Simulation summary

PW91 run on ordered Sr₀.₅Ba₀.₅F₂ in P4/mmm finished: enthalpy of formation = -3.92 eV atom⁻¹
PBE run on GeMoCSn in Pmm2 finished: enthalpy of formation = 0.69 eV atom⁻¹
PET-OMAD-S+D3(BJ) (machine-learned potential) run on InSbS₃ in R3m finished: enthalpy of formation = -0.55 eV atom⁻¹
LDA run on CuGaCl2Br2 in Cm finished: enthalpy of formation = -0.95 eV atom⁻¹
LAK run on TiNbAlC in P-3m1, P-3m1 order with 17% unlike pairs (remark: doubtful: it includes the strain energy of another functional's geometry) finished: enthalpy of formation = -0.70 eV atom⁻¹
revPBE run on ordered Sn₀.₅Ge₀.₅O₂ in P2₁/c (remark: doubtful: it includes the strain energy of another functional's geometry) finished: enthalpy of formation = -1.42 eV atom⁻¹
PBE+D3(BJ) run on Al3PAs2 in P3m1 finished: enthalpy of formation = -0.46 eV atom⁻¹
PBE run on TiPtZn₂ in Fm-3m finished: enthalpy of formation = -0.46 eV atom⁻¹
PBE+U run on double perovskite Ca₂FeOsO₆ in P2₁/c finished: enthalpy of formation = -2.37 eV atom⁻¹
PET-MAD-S 1.6 (machine-learned potential) run on HfSi7C4Ge4 in P3m1 (remark: doubtful: it includes the strain energy of another functional's geometry) finished: enthalpy of formation = 0.20 eV atom⁻¹
PBEsol run on Pt₄NiSi₅ in P3m1 (remark: doubtful: it includes the strain energy of another functional's geometry) finished: enthalpy of formation = -0.50 eV atom⁻¹
r²SCAN+D3(BJ) run on Cs2CdF2Cl2 in P4/mmm finished: enthalpy of formation = -2.36 eV atom⁻¹
PET-OMat-S (machine-learned potential) run on TaNb₅N₆ in P-6m2 finished: enthalpy of formation = -1.08 eV atom⁻¹
PET-OMat-S (machine-learned potential) run on Si2CGe in R3m finished: enthalpy of formation = 0.36 eV atom⁻¹
PBE run on Pb₂ZrNbO₆ in P4mm (remark: doubtful: it includes the strain energy of another functional's geometry) finished: enthalpy of formation = -2.21 eV atom⁻¹
LDA run on ScV2N2I in P-6m2 (remark: doubtful: it includes the strain energy of another functional's geometry) finished: enthalpy of formation = -1.06 eV atom⁻¹